CH3CH2OH(ads) → CH3CH2O(ads) + H(ads) on Ru(0001) at a PhEt precoverage of 1.3 nm⁻² (1.59 nm² cell, PhEt: ethylbenzene) was studied in rev-vdW-DF2 (remark: this method missed its lab check on clean surfaces' barriers; the clean surface's cell may differ in width), where its energy of the transition state less that on the clean surface, both relative to the gas equals 0.10 eV.
the reaction MoCp(CO)2(NO)* → Mo(CO)2(NO)* + (Cp)* on Mo(110) precovered with 1.7 (Cp) per nm² (slab cell with a surface area of 1.75 nm²) was studied in r2SCAN+rVV10//rev-vdW-DF2 (remark: the same calculation in rev-vdW-DF2 missed its lab check on clean surfaces' barriers; the barrier may be too high, as the path starts above the reactants' lowest state; the clean surface's value is doubtful), where its energy of the transition state less that on the clean surface, both relative to the gas equals -0.05 eV.